Simulation summary

Si0.5Ge0.5(100) in which every dimer has its Si capped by OH and its Ge by H, on alternate sides of the row, etch step (*GeH)(*Si)2Si(OH) + H2O(g) → (*GeH)(*Si)Si(OH)2 + *SiH (H2O breaking the Si-Si back bond), Si site with starting neighbours O 1.66 Å, Si 2.35 Å, Si 2.37 Å, Ge 2.47 Å, cell area 1.22 nm²
functional: ωB97M-V//r2SCAN+rVV10
remark: r2SCAN+rVV10 missed its lab check on barriers; one random arrangement of the alloy
energy barrier from the adsorbed state: 1.70 eV
transition-state energy relative to the separated reactants: 1.08 eV
barrier height for the reverse reaction: 1.74 eV

α-cristobalite SiO2(101) slab with 4.9 single Si–OH groups per square nanometer of surface, reaction O-BCl2* + H2 → O-BHCl* + HCl (co-reactant's ligand exchange; following O-H* + BCl3 → O-BCl2* + HCl; the grafted B is bonded to one O of the surface), simulation cell of area 1.63 nm²
functional: HSE06-D3(BJ)//r2SCAN+rVV10 with a ωB97M-V cluster correction
remark: r2SCAN+rVV10 missed its lab check on barriers
reaction barrier with respect to the adsorbed initial state: 1.77 eV
transition-state energy relative to the separated reactants: 1.69 eV
E(TS) − E(adsorbed products): 1.52 eV
overall barrier Eb (biggest climb from any state to a downstream state, up to and including desorption): 1.77 eV

amorphous Al2O3 with 7.2 F per nm², ligand transfer F* + SiCl(CH3)3 → Cl* + SiF(CH3)3, which hands Cl to a top Al atom (originally bonded to 2 O and 2 F), 1.11 nm² cell
functional: r2SCAN+rVV10
remark: this method missed its lab check on barriers; one patch of a glass that a learned potential made; the barrier may be largely the molecule's release from another site; the surface is metastable, as it has a lower form
energy barrier from the adsorbed state: 0.95 eV
transition-state energy relative to the separated reactants: 0.11 eV
reverse reaction barrier with the products still adsorbed: 0.71 eV

Ge(111) surface with each topmost Ge atom bonded to one H atom, etch step (*Ge)SiHCl2 + H2O(g) → *GeH + SiHCl2(OH)(g) (H2O breaking the last Si-Ge back bond), in-plane cell area of 1.25 nm²
functional: HSE06-D3(BJ)//r2SCAN+rVV10
remark: r2SCAN+rVV10 missed its lab check on barriers
activation energy Ea with respect to the adsorbed reactant state: 1.41 eV
transition-state energy relative to the separated reactants: 1.22 eV
E(TS) − E(adsorbed products): 1.84 eV
max(E_later − E_earlier) over all pairs of states on the reaction pathway, desorption included: 1.41 eV

otherwise bare InP(111)A-(2 × 2) surface, reaction H2(g) + Cl* → H* + HCl(g) (exchange with a surface group; the molecule's H atom bonds to the surface group's Cl atom, and the rest of the molecule stays on the surface) at a surface In atom, co-adsorbed H on an adjacent P, slab supercell with 1.80 nm² surface area per side
functional: RPBE//r2SCAN+rVV10
remark: not checked against measurements; the products lie above the transition state; the saddle covers only part of the step
ΔE‡ (from the start of the path): 0.44 eV
transition-state energy relative to the separated reactants: 0.46 eV
max(Ej − Ei) over all states i and later states j of the reaction path, including the desorbed state: 1.15 eV

H-terminated Si(100)-(2×1) with one H per dimer atom, reaction Si-H* + MnCp2 → Si-Mn(C5H5)* + CpH (ligand exchange on a hydrogen-ended surface), surface supercell of 1.18 nm²
functional: RPBE//r2SCAN+rVV10
remark: not checked against measurements; a higher saddle may lie on the way; a spin crossing wasn't calculated; its electronic state is in doubt; the path was followed in a higher electronic state; the saddle covers only a later part of the step
energy barrier measured from the adsorbed state: 1.73 eV
transition-state energy relative to the separated reactants: 1.36 eV
max(Ej − Ei) over all states i and later states j of the reaction path, including the desorbed state: 1.73 eV

β-phase Si3N4(0001) at coverages of 6.0 NH2 nm⁻² and 6.0 NH nm⁻², reaction N-ZrCl(NH2)2* + NH3 → N-Zr(NH2)3* + HCl (co-reactant's ligand exchange; following N-H* + ZrCl4 → N-ZrCl3* + HCl and then N-ZrCl3* + NH3 → N-ZrCl2(NH2)* + HCl and then N-ZrCl2(NH2)* + NH3 → N-ZrCl(NH2)2* + HCl; the grafted Zr is bonded to one N and three NH2 of the surface), simulation cell of area 1.50 nm²
functional: RPBE//r2SCAN+rVV10
remark: r2SCAN+rVV10 missed its lab check on barriers
reaction barrier with respect to the adsorbed initial state: 0.97 eV
transition-state energy relative to the separated reactants: 0.78 eV
reverse reaction barrier, measured from an intermediate: 0.82 eV
overall barrier Eb (biggest climb from any state to a downstream state, up to and including desorption): 1.77 eV

pristine rutile SnO2(110), ligand transfer O* + CF4 → O-CF3* + F*, which hands F to a top Sn atom (originally bonded to 5 O), cell area 1.29 nm²
functional: RPBE//r2SCAN+rVV10
remark: not checked against measurements; sensitive to the slab's thickness
energy barrier from the adsorbed state: 1.92 eV
transition-state energy relative to the separated reactants: 2.15 eV
barrier height for the reverse reaction: 3.06 eV
Ea,overall (largest rise from any state to a later one): 2.15 eV

unpassivated GaSb(110) surface, etch step *Ga + *SbH2 + HBr(g) → *Ga-Br + SbH3(g) (HBr turning SbH2 into SbH3; once the site has reacted with 2 HBr), in-plane cell area of 1.58 nm²
functional: rev-vdW-DF2//r2SCAN+rVV10
remark: not checked against measurements; a higher saddle may lie on the way; the barrier may be largely the molecule's release from another site; the saddle covers only a later part of the step
activation energy Ea with respect to the adsorbed reactant state: 0.55 eV
transition-state energy relative to the separated reactants: 0.05 eV

bare monoclinic HfO2(-111), reaction AlMe2Cl → AlMeCl* + Me* (dissociative adsorption), 1.31 nm² cell
functional: HSE06-D3(BJ)//r2SCAN+rVV10
remark: r2SCAN+rVV10 missed its lab check on barriers; a higher saddle may lie on the way; other bonds change too
reaction barrier with respect to the adsorbed initial state: 0.74 eV
transition-state energy relative to the separated reactants: -2.32 eV
reverse activation barrier Ea,r: 0.16 eV